Simulation summary

Task: estimate the r2SCAN ΔSCF on r2SCAN+rVV10 geometries result for a surface Hf atom (bonded to 6 O, and to C of the adsorbate; 1.4 Å below the adsorbate-free surface's top heavy atom) beside intact adsorbed Pt(MeCp)Me3 on bare, unpassivated (1̄11) surface of the monoclinic polymorph of HfO₂ (coverage 0.76 per nm²) (remark: its lab check passed, but had no case like this; its calibration, in a metal, may not carry over; less sure for a transition metal in a compound).
Answer: binding energy Eb of the hafnium 4f7/2 level with respect to the vacuum level of the surface without adsorbates (calibrated to one measured line) 21.65 eV